{"formula": "amorphous Al2O3 with 7.2 OH per nm²", "case": "C atom (in a molecule with no bond to the surface; bonded to 2 H, C and Ru; one of 2 alike) of intact adsorbed (2,4-dimethylpentadienyl)(ethylcyclopentadienyl)ruthenium, coverage 0.90 per nm²", "xc": "r²SCAN+rVV10", "remark": "one small patch, and a learned potential made the glass; the surface is metastable, as it has a lower form", "shortest C-H bond distance [Å]": 1.08, "longest C–H bond [Å]": 1.09, "bond length d(C-C) [Å]": 1.43, "d(C–Ru) [Å]": 2.17, "height along the surface normal, measured from the adsorbate-free slab's topmost heavy atom [Å]": 2.2}